crystal & space group & system & theory & remark & ¹⁴N principal hyperfine coupling constant (smallest in magnitude) [MHz] & ¹⁴N A-tensor eigenvalue of intermediate magnitude [MHz] & ¹⁴N HFC tensor principal value of greatest magnitude [MHz] & core spin-polarisation contribution to the ¹⁴N Fermi contact term [MHz] \\
\hline
wurtzite aluminum nitride & - & magnesium–germanium defect pair (Mg_Al–Ge_Al), charge +1, spin 1/2, about Cs symmetry, nucleus: N with 4 Al at 1.88 to 1.90 Å, 2.9 Å from the atom with the most spin & HSE06 hybrid DFT & - & -0.90 & -0.94 & 9.21 & -3.27 \\
hexagonal boron nitride & - & vacancy–magnesium defect pair (V_N–Mg_B), at the measured lattice, charge +1, spin 1/2, about Cs symmetry, nucleus: N with 3 B at 1.46 to 1.49 Å, 2.5 Å from the atom with the most spin, mean of 2 alike & HSE06 hybrid DFT & - & 1.42 & 1.58 & 2.95 & -0.36 \\
β-silicon nitride & - & silver-on-silicon substitution (Ag_Si), charge -2, spin 1/2, about Cs symmetry, nucleus: N with 2 Si at 1.63 to 1.64 Å and 1 Ag at 2.09 Å, 2.09 Å from the atom with the most spin, mean of 2 alike & HSE06 hybrid DFT & - & 0.98 & 1.41 & 8.22 & -2.15 \\
wurtzite GaN & P63mc & F on N's site next to Zn on Ga's site, charge 0, spin 1/2, about C1 symmetry, nucleus: N with 4 Ga at 1.93 to 1.95 Å, 1.95 Å from the atom with the most spin & HSE06 hybrid DFT & this charge is never the stable one & 32.0 & 32.3 & 42.2 & -2.73 \\